{"compound": "amorphous Si3N4 with 4.3 NH2 and 4.3 NH per nm²", "system": "surface N atom (bonded to 3 Si; 3.7 Å below the adsorbate-free surface's top heavy atom) beside intact adsorbed Zr(NMe2)4, coverage 0.86 per nm²", "method": "PBEsol ΔSCF on r2SCAN+rVV10 geometries", "remark": "its lab check passed, but had no case like this; one small patch, and a learned potential made the glass; the surface is metastable, as it has a lower form; partly dissociated, with a bond stretched by over 18%; a bond of the surface opens", "core-level N 1s binding energy (from the vacuum level of the adsorbate-free surface, calibrated to one measured line) [eV]": 401.34, "core-level N 1s binding-energy shift (relative to the substrate's own line) [eV]": 0.17}
{"compound": "silanol-terminated SiO2 (α-cristobalite, (101) face) with 4.9 single ≡Si–OH sites per nm²", "system": "N atom (bonded to 3 C and Al) of intact adsorbed AlH3(NEtMe2), coverage 0.61 × 10¹⁴ cm⁻²", "method": "HSE06 ΔSCF on r2SCAN+rVV10 geometries", "remark": "its lab check passed, but had no case like this", "core-level N 1s binding energy (from the vacuum level of the adsorbate-free surface, calibrated to one measured line) [eV]": 405.89}